{"formula": "ordered In₀.₅Al₀.₅S", "sg": "C2/m", "xc": "DFT (PBEsol)", "remark": "without LO-TO splitting", "ω_max(Γ) [1/cm]": 520}
{"formula": "Bi₂Si₂O₇", "sg": "C2/m", "xc": "r2SCAN meta-GGA", "shortest O–X distance (X in the first shell) [Å]": 1.624, "first-shell O bond distance (max.) [Å]": 1.643}
{"formula": "ordered Ba₀.₅Sr₀.₅CaOTe", "sg": "P3m1", "case": "ε_biax = +3.6% in the (0001) plane", "xc": "r2SCAN+D4", "remark": "without LO-TO splitting", "ω_max(Γ) [1/cm]": 560}
{"formula": "Ca₃SbBr₂Cl", "sg": "P4/mmm", "xc": "HSE06 hybrid DFT", "computed electronic band gap [eV]": 2.60}
{"formula": "Pb₃S₂Se", "sg": "C2/c", "case": "(001) in-plane biaxial strain of -2.4%, no out-of-plane cell relaxation", "xc": "r2SCAN+rVV10", "E_strained − E_unstrained [meV/atom]": 13.27, "mean in-plane stress σ∥ (positive = tensile) [GPa]": -3.431}
{"formula": "T′-lanthanum cuprate", "sg": "I4/mmm", "xc": "HSE06 hybrid DFT", "wavenumber of the lowest-lying optical phonon at the Brillouin zone centre (negative if imaginary) [1/cm]": 122.9}
{"formula": "AlSrBaGe", "sg": "Amm2", "xc": "HSE12s", "computed electronic band gap [eV]": 0.00}
{"formula": "CdAg₂GeCl₆", "sg": "R3", "xc": "r2SCAN meta-GGA", "density [g/cm^3]": 4.195, "avg. NN distance rNN [Å]": 2.616, "a [Å]": 6.798, "lattice parameter c [Å]": 18.20, "mean bond length between the Cd site and its 6 nearest neighbours [Å]": 2.645}